First-principles data

InAuZrMg (Pmmm, No. 47) | r2SCAN | Bader partial charge averaged over Mg sites: 1.53 e | Bader partial charge averaged over Zr sites: 1.30 e | Bader partial charge averaged over Au sites: -1.88 e | Bader partial charge averaged over In sites: -0.94 e
CrAt2 (C2/m) | r²SCAN+rVV10 | energy above the convex hull: 9 meV per atom | calculated density: 7.24 g/cm³ | spin-orbit-corrected formation energy per atom: -0.233 eV/atom
PtP2O6F2 (P-3, No. 147) | r²SCAN+SOC | valence-band spin splitting: 0.00 meV | k-linear spin-splitting coefficient of the valence band: 0.00 eV Å | energy separation of the spin-split conduction bands: 0.00 meV | spin-splitting parameter α of the conduction band: 0.00 eV Å
VCrF5 (C2/c, No. 15) | r²SCAN+U | mean Bader atomic volume of chromium: 10.3 Å³ | mean Bader atomic volume of vanadium: 7.9 Å³ | mean Bader atomic volume of fluorine: 14.6 Å³
Al4Mg2Sr3 (C2/m, No. 12) | r2SCAN | reflectivity for light of wavelength 450 nm: 53 % | reflectivity for light of wavelength 550 nm: 57 % | reflectivity for light of wavelength 633 nm: 55 % | reflectivity for light of wavelength 650 nm: 55 %
Ni2Ti6N (C2/m, No. 12) | r2SCAN | dNN(Ti–N): 2.07 Å | dNN(Ti–Ni): 2.43 Å
AlInZr6 (P4/mmm, No. 123) | r2SCAN | 4d-projected local density of states at the Fermi level per eV per zirconium atom: 0.76 | 5s-projected local density of states at the Fermi level per eV per indium atom: 0.014 | 5p-projected local density of states at the Fermi level per eV per indium atom: 0.22 | 3p-projected local density of states at the Fermi level per eV per aluminum atom: 0.20
ErCu3O2(SeO3)2Cl (Pmmn) | r²SCAN shifted to the HSE06 gap (remark: 4f levels left out) | absorption threshold for vertical transitions at α = 1 μm⁻¹: 3.76 eV | computed excess of the optical onset over the energy gap: 0.42 eV | absorption threshold for vertical transitions at α = 10 μm⁻¹: 3.90 eV | direct absorption coefficient at 589 nm: 0.00 per μm | maximum theoretical PV efficiency for a 0.5-micrometer-thick absorber (direct absorption only): 0.5 %
SnInPd2 (Pmmn, No. 59) | r2SCAN | Pd 4d orbital occupancy per atom: 9.3 | occupied Pd 4d band center relative to the Fermi level: -3.39 eV | In 5s orbital occupancy per atom: 1.3 | occupied In 5s band center relative to the Fermi level: -5.38 eV | In 5p orbital occupancy per atom: 1.8 | occupied In 5p band center relative to the Fermi level: -3.05 eV
ZnNi15Si4 (P4/mmm, No. 123) | r2SCAN | ħω_p: 2.21 eV | rms band velocity at the Fermi level: 1.93 ×10⁵ m/s | ρ·λ: 23.5 ×10⁻¹⁶ Ω m² | lowest plasma frequency ωp: 1.67 eV | highest plasma frequency ωp in any direction: 2.44 eV | best-axis ρλ: 19.1 ×10⁻¹⁶ Ω m²
ScZrAu4 (P4/mmm) | r2SCAN | total DOS at the Fermi energy calculated with SOC: 0.28 per eV per atom
CaZnAl3 (I4mm) | r2SCAN (remark: metallic, and in good metals electrons carry most of the heat) | κe (Wiedemann–Franz, 300 K): 69 W/m·K | ratio of bulk to shear moduli (K/G): 1.25 | longitudinal speed of sound: 6.62 km s⁻¹ | transverse acoustic velocity: 4.12 km s⁻¹ | average sound velocity: 4.54 km s⁻¹ | Debye temperature TD: 501 K | minimum lattice thermal conductivity κ_min: 1.1 W/m·K